Simulation summary

When a P-on-Te substitution (P_Te) in As₂Te₂Se (R3̄m, #166) is calculated with a hydrogen-like model (on r2SCAN+rVV10's band mass) (remark: a hydrogen-like estimate), the defect's deepest level, from the nearer band edge is 0.00 eV and the P's acceptor level above the valence-band top is 0.00 eV.